[GFN1-xTB (tight binding)] W3VS6Se2 (No. 44): volume = 16.9 Å³/atom
[DFT (PBEsol)] Ru2Si (Pnma): volume = 12.9 Å³/atom
[HSE06 hybrid DFT] half-Heusler YAuSn (No. 216): calculated Eg = 0.22 eV
[PBE+D3(BJ)] ordered Mg0.5Hg0.5Cl2 (No. 115): formation energy = -1.26 eV per atom